Calculated properties

[r2SCAN meta-GGA] Ca2Au2GaAl3 (space group Cm): states at the Fermi level per eV per atom of its element (Ca 3d) = 0.31, states at the Fermi level per eV per atom of its element (Au 5d) = 0.049, states at the Fermi level per eV per atom of its element (Ga 4s) = 0.029, states at the Fermi level per eV per atom of its element (Ga 4p) = 0.30, states at the Fermi level per eV per atom of its element (Al 3p) = 0.27
[r2SCAN meta-GGA] CrPt9Sb2 (space group P4/mmm): states at the Fermi level per eV per atom of its element (Cr 3d) = 0.89, states at the Fermi level per eV per atom of its element (Pt 5d) = 0.50, states at the Fermi level per eV per atom of its element (Sb 5s) = 0.030, states at the Fermi level per eV per atom of its element (Sb 5p) = 0.11
[r2SCAN meta-GGA] Ba2IrPdGa6 (space group R-3m): states at the Fermi level per eV per atom of its element (Ba 5d) = 0.32, states at the Fermi level per eV per atom of its element (Ir 5d) = 0.82, states at the Fermi level per eV per atom of its element (Pd 4d) = 0.18, states at the Fermi level per eV per atom of its element (Ga 4s) = 0.045, states at the Fermi level per eV per atom of its element (Ga 4p) = 0.42
[r2SCAN meta-GGA] VW2B4 (space group Immm): states at the Fermi level per eV per atom of its element (V 3d) = 0.80, states at the Fermi level per eV per atom of its element (W 5d) = 0.49, states at the Fermi level per eV per atom of its element (B 2p) = 0.072
[r2SCAN meta-GGA] NbNiCu (space group P6/mmm): states at the Fermi level per eV per atom of its element (Nb 4d) = 1.13, states at the Fermi level per eV per atom of its element (Ni 3d) = 0.69, states at the Fermi level per eV per atom of its element (Cu 3d) = 0.15
[r2SCAN meta-GGA] Hf2FeZn (space group P4/mmm): states at the Fermi level per eV per atom of its element (Hf 5d) = 0.48, states at the Fermi level per eV per atom of its element (Fe 3d) = 0.54, states at the Fermi level per eV per atom of its element (Zn 3d) = 0.015
[r2SCAN meta-GGA] Co14IrPt (space group P4/mmm): states at the Fermi level per eV per atom of its element (Co 3d) = 0.66, states at the Fermi level per eV per atom of its element (Ir 5d) = 0.62, states at the Fermi level per eV per atom of its element (Pt 5d) = 0.42
[r2SCAN meta-GGA] Fe3Ni13 (space group Amm2): states at the Fermi level per eV per atom of its element (Fe 3d) = 0.44, states at the Fermi level per eV per atom of its element (Ni 3d) = 0.92
[r2SCAN meta-GGA] Y5Ag2 (space group C2/c): states at the Fermi level per eV per atom of its element (Y 4d) = 0.86, states at the Fermi level per eV per atom of its element (Ag 4d) = 0.040
[r2SCAN+rVV10] Sr3CaPd2 (space group C2/m): states at the Fermi level per eV per atom of its element (Sr 4d) = 0.47, states at the Fermi level per eV per atom of its element (Ca 3d) = 0.23, states at the Fermi level per eV per atom of its element (Pd 4d) = 0.070
[r2SCAN meta-GGA] Co3Pt (space group Pmmm): states at the Fermi level per eV per atom of its element (Co 3d) = 0.75, states at the Fermi level per eV per atom of its element (Pt 5d) = 0.31
[r2SCAN meta-GGA] V12MnAl3 (space group Pmmm): states at the Fermi level per eV per atom of its element (V 3d) = 0.94, states at the Fermi level per eV per atom of its element (Mn 3d) = 0.28, states at the Fermi level per eV per atom of its element (Al 3p) = 0.15
[r2SCAN meta-GGA] Nb2NiB2 (space group Cmmm): states at the Fermi level per eV per atom of its element (Nb 4d) = 0.66, states at the Fermi level per eV per atom of its element (Ni 3d) = 0.87, states at the Fermi level per eV per atom of its element (B 2p) = 0.058
[r2SCAN meta-GGA] Sr2Ir3Sb4 (space group Fmmm): states at the Fermi level per eV per atom of its element (Sr 4d) = 0.33, states at the Fermi level per eV per atom of its element (Ir 5d) = 0.80, states at the Fermi level per eV per atom of its element (Sb 5s) = 0.028, states at the Fermi level per eV per atom of its element (Sb 5p) = 0.39
[r2SCAN meta-GGA] SmNi2Ge2 (space group I4/mmm): states at the Fermi level per eV per atom of its element (Sm 5d) = 0.70, states at the Fermi level per eV per atom of its element (Ni 3d) = 0.80, states at the Fermi level per eV per atom of its element (Ge 4s) = 0.040, states at the Fermi level per eV per atom of its element (Ge 4p) = 0.32
[r2SCAN meta-GGA] Zr6CS3 (space group P2_1/c): states at the Fermi level per eV per atom of its element (Zr 4d) = 0.76, states at the Fermi level per eV per atom of its element (C 2p) = 0.082, states at the Fermi level per eV per atom of its element (S 3p) = 0.095
[r2SCAN meta-GGA] CaPd10P3 (space group Fm-3m): states at the Fermi level per eV per atom of its element (Ca 3d) = 0.086, states at the Fermi level per eV per atom of its element (Pd 4d) = 0.16, states at the Fermi level per eV per atom of its element (P 3p) = 0.21
[r2SCAN meta-GGA] NaAu2 (space group Fd-3m): states at the Fermi level per eV per atom of its element (Au 5d) = 0.074
[r2SCAN+rVV10] Y4SnBiN (space group Cmcm): states at the Fermi level per eV per atom of its element (Y 4d) = 0.62, states at the Fermi level per eV per atom of its element (Sn 5s) = 0.007, states at the Fermi level per eV per atom of its element (Sn 5p) = 0.13, states at the Fermi level per eV per atom of its element (Bi 6s) = 0.007, states at the Fermi level per eV per atom of its element (Bi 6p) = 0.072, states at the Fermi level per eV per atom of its element (N 2p) = 0.050
[r2SCAN meta-GGA] YNiGa2 (space group Cmmm): states at the Fermi level per eV per atom of its element (Y 4d) = 0.61, states at the Fermi level per eV per atom of its element (Ni 3d) = 0.45, states at the Fermi level per eV per atom of its element (Ga 4s) = 0.018, states at the Fermi level per eV per atom of its element (Ga 4p) = 0.32
[r2SCAN meta-GGA] Sr2Mg3AlSn4 (space group P-4m2): states at the Fermi level per eV per atom of its element (Sr 4d) = 0.14, states at the Fermi level per eV per atom of its element (Al 3p) = 0.21, states at the Fermi level per eV per atom of its element (Sn 5s) = 0.050, states at the Fermi level per eV per atom of its element (Sn 5p) = 0.21
[r2SCAN meta-GGA] V3Te (space group Pm-3n): states at the Fermi level per eV per atom of its element (V 3d) = 0.76, states at the Fermi level per eV per atom of its element (Te 5s) = 0.004, states at the Fermi level per eV per atom of its element (Te 5p) = 0.048
[r2SCAN meta-GGA] NbNi15Cu4 (space group P4/mmm): states at the Fermi level per eV per atom of its element (Nb 4d) = 0.50, states at the Fermi level per eV per atom of its element (Ni 3d) = 0.76, states at the Fermi level per eV per atom of its element (Cu 3d) = 0.24
[r2SCAN meta-GGA] Nb2VB6 (space group P6/mmm): states at the Fermi level per eV per atom of its element (Nb 4d) = 0.68, states at the Fermi level per eV per atom of its element (V 3d) = 1.15, states at the Fermi level per eV per atom of its element (B 2p) = 0.095
[r2SCAN meta-GGA] Ta2Ru3Rh3 (space group Pmmm): states at the Fermi level per eV per atom of its element (Ta 5d) = 0.40, states at the Fermi level per eV per atom of its element (Ru 4d) = 1.20, states at the Fermi level per eV per atom of its element (Rh 4d) = 0.62
[r2SCAN meta-GGA] BaAg4Al6 (space group P-6m2): states at the Fermi level per eV per atom of its element (Ba 5d) = 0.38, states at the Fermi level per eV per atom of its element (Ag 4d) = 0.039, states at the Fermi level per eV per atom of its element (Al 3p) = 0.25
[r2SCAN meta-GGA] Y8C3NSe3 (space group R-3m): states at the Fermi level per eV per atom of its element (Y 4d) = 0.39, states at the Fermi level per eV per atom of its element (C 2p) = 0.056, states at the Fermi level per eV per atom of its element (N 2p) = 0.019, states at the Fermi level per eV per atom of its element (Se 4p) = 0.045
[r2SCAN meta-GGA] Ca2NiRuSi2 (space group P-4m2): states at the Fermi level per eV per atom of its element (Ca 3d) = 0.55, states at the Fermi level per eV per atom of its element (Ni 3d) = 0.33, states at the Fermi level per eV per atom of its element (Ru 4d) = 0.62, states at the Fermi level per eV per atom of its element (Si 3p) = 0.33
[r2SCAN meta-GGA] Ca2Pt4Ga3Sb (space group P-4m2): states at the Fermi level per eV per atom of its element (Ca 3d) = 0.35, states at the Fermi level per eV per atom of its element (Pt 5d) = 0.37, states at the Fermi level per eV per atom of its element (Ga 4s) = 0.076, states at the Fermi level per eV per atom of its element (Ga 4p) = 0.45, states at the Fermi level per eV per atom of its element (Sb 5s) = 0.043, states at the Fermi level per eV per atom of its element (Sb 5p) = 0.43
[r2SCAN meta-GGA] LaTa4O12 (space group Im-3m): states at the Fermi level per eV per atom of its element (La 5d) = 0.006, states at the Fermi level per eV per atom of its element (La 4f) = 0.014, states at the Fermi level per eV per atom of its element (Ta 5d) = 0.006, states at the Fermi level per eV per atom of its element (O 2p) = 0.27
[r2SCAN meta-GGA] La2Ir4InSb3 (space group P-4m2): states at the Fermi level per eV per atom of its element (Sb 5p) = 0.28
[r2SCAN meta-GGA] NiS (space group P6_3/m): states at the Fermi level per eV per atom of its element (Ni 3d) = 0.60, states at the Fermi level per eV per atom of its element (S 3p) = 0.32